monoclinic W<sub>2</sub>V<sub>2</sub>CN<sub>3</sub> [Pm] by PET-MAD-S 1.6 (machine-learned potential) -> modulus of rigidity (Hill average) 109.6 GPa, isotropic Young's modulus in the Voigt–Reuss–Hill (VRH) scheme 290.7 GPa, ν<sub>H</sub> 0.327, speed of sound (longitudinal, polycrystalline) 6.106 km s⁻¹, shear sound speed (polycrystalline) 3.098 km s⁻¹, Debye temperature derived from elastic moduli 487.8 K
Sn5Si3 [Amm2] by DFT (LDA) -> calculated VBM–CBM gap 0.00 eV
orthorhombic SrGaSi [Pmmm] by optPBE-vdW -> cell volume per atom 24.4 Å³ per atom
orthorhombic ordered GaP<sub>0.25</sub>As<sub>0.75</sub> [Pmm2] by DFT-PBEsol -> cell volume per atom 22.0 Å³ per atom
orthorhombic NbPd<sub>2</sub> [Immm] by DFT-r2SCAN -> cell volume per atom 15.6 Å³ per atom
tetragonal ordered K<sub>2</sub>Se<sub>0.5</sub>Te<sub>0.5</sub> [P4/mmm] by mBJ -> calculated minimum direct energy gap 4.090 eV
monoclinic IrRhPt<sub>4</sub>Al<sub>4</sub> [C2/m] by TM -> cell volume per atom 14.9 Å³ per atom
rhombohedral Hf<sub>3</sub>S<sub>2</sub>SeTe<sub>3</sub> [R3], -2% isotropic strain within the (0001) plane by r2SCAN+D3(BJ) (remark: without LO-TO splitting) -> highest Γ-point phonon frequency 291 cm⁻¹
epsilon-NiIn [P6/mmm] by HSEsol -> calculated VBM–CBM gap 0.00 eV
tetragonal SrReGe [P4/nmm] by DFT-r2SCAN (remark: without LO-TO splitting) -> highest Γ-point phonon frequency 263 cm⁻¹
tetragonal MnPdNi<sub>2</sub> [P4/mmm] by r2SCAN-L -> cell volume per atom 12.6 Å³ per atom
GaAl2BN4 [I-42m] by PET-MAD-S 1.6 (machine-learned potential) -> second-order elastic constant C<sub>44</sub> 206.3 GPa, ν<sub>H</sub> 0.225, H<sub>V</sub> (empirical estimate) 22.76 GPa, speed of sound (longitudinal, polycrystalline) 10.01 km s⁻¹, shear sound speed (polycrystalline) 5.962 km s⁻¹, Debye temperature derived from elastic moduli 933.5 K
rhombohedral Bi<sub>2</sub>SbS [R-3m] by DFT-PBEsol (remark: without LO-TO splitting) -> highest Γ-point phonon frequency 166 cm⁻¹
ZnBiI [Cmcm] by DFT (LDA) (remark: without LO-TO splitting) -> highest Γ-point phonon frequency 199 cm⁻¹
trigonal InAl<sub>5</sub>P<sub>4</sub>As<sub>2</sub> [P3m1] by MS0 -> formation energy per atom -0.65 eV/atom
monoclinic Lu<sub>2</sub>Sn<sub>2</sub>O<sub>7</sub> [C2/m] by DFT-r2SCAN -> m<sub>e</sub>* 0.40 m0